{"formula": "F-Si(100)(2×1) with one Si-F bond on each dimer atom", "case": "one impact of a neutral 75 eV Ar atom, incident along the normal, on a line that passes 1.31 Å from Si 2.5 Å below the top and 0.63 Å from Si 3.9 Å below the top, slab at 0 K, depths below the host's highest atom, negative above it", "xc": "r2SCAN molecular dynamics", "remark": "one trajectory, not a mean", "kinetic energy of the projectile (at 550.6 fs) [eV]": 0.08}